Computed values

According to HSE06, N on O's site next to Sr on La's site in rhombohedral LaAlO3 (space group R-3c) (remark: N_O–Sr_La(+6) may not be converged; shallow levels aren't counted) has a maximum stable charge of 6 e.
At the r2SCAN with spin–orbit coupling level, CoHf2Ir (space group P4/mmm, No. 123) shows a magnetocrystalline anisotropy constant of 0.53 MJ/m³ and a MCA energy of 0.22 meV per magnetic atom.
At the r2SCAN level, FeGeOS (space group Pca21, No. 29) shows a square root of the per-axis mean-square displacement (MSD) of Fe at 298 K of 0.129 Å, a square root of the per-axis mean-square displacement (MSD) of Ge at 298 K of 0.118 Å, a square root of the per-axis mean-square displacement (MSD) of O at 298 K of 0.126 Å and a square root of the per-axis mean-square displacement (MSD) of S at 298 K of 0.119 Å.
According to r2SCAN with spin–orbit coupling, CoSiY (space group P4/nmm, No. 129) has an orbital magnetic moment of cobalt with spins along [1 −1 0] of 0.043 μ_B.
At the r2SCAN level, BaO8P2Pt (space group C2/m, No. 12) shows a vib. entropy (50 K) of 20 J/(mol K).
According to HSE06 with spin–orbit coupling, In0.5Al0.5As0.25P0.75/In0.375Al0.625P on GaAs(001) has a conduction-band edge of In0.375Al0.625P above that of In0.5Al0.5As0.25P0.75 of -0.102 eV.
According to r2SCAN+rVV10, HgRbTe2Tl (space group P2/c, No. 13) has an electric field gradient (EFG) V_zz at mercury nuclei of -56.9 ×10²¹ V/m², a η of the EFG at Hg of 0.06, a magnitude of the Hg quadrupole coupling constant of 532 MHz and a position of the highest-frequency peak in the mercury NQR spectrum of 266 MHz.
At the r2SCAN level, Ir-193 Mossbauer data on IrMnTaZn (space group I-4m2, No. 119) shows a Mössbauer quadrupole splitting of iridium of -0.04 mm/s, an electric field gradient (EFG) V_zz at iridium nuclei of -0.26 ×10²¹ V/m² and a η of the EFG at Ir of 0.00.
According to r2SCAN, AlAuBa (space group P4/nmm, No. 129) has a magnitude of the Au quadrupole coupling constant of 79.6 MHz and a position of the highest-frequency peak in the gold NQR spectrum of 39.8 MHz.
According to r2SCAN with spin–orbit coupling, Al3FeHf2 (space group R-3m, No. 166) has an orbital moment per Hf atom (M ∥ c) of -0.029 μ_B and a Hf orbital magnetic moment (spin quantization axis along a) of -0.034 μ_B.
At the r2SCAN with spin–orbit coupling level, FePtRhTa (space group Pmmm, No. 47) shows a Fe orbital magnetic moment (spin quantization axis along a) of 0.057 μ_B, a Rh orbital magnetic moment (spin quantization axis along a) of -0.003 μ_B and a Pt orbital magnetic moment (spin quantization axis along a) of 0.012 μ_B.
According to r2SCAN, B4Ca2CoIr2Rh2 (space group Fmmm, No. 69) has a η of the EFG at Rh of 0.15, an electric field gradient (EFG) V_zz at iridium nuclei of 31.8 ×10²¹ V/m² and a η of the EFG at Ir of 0.41.